DFT results

PbMg2Cl6 (space group P-31m) was studied in DFT (LDA), where its strong-absorption onset (α = 10 μm⁻¹) equals 4.167 eV, its optical reflectivity at a wavelength of 589 nm equals 12.92 %, its refractive index at a wavelength of 589 nm equals 2.122, its optical extinction coefficient at a wavelength of 589 nm equals 0.000, its refractive index at a wavelength of 193 nm equals 1.327 and its optical extinction coefficient at a wavelength of 193 nm equals 0.903.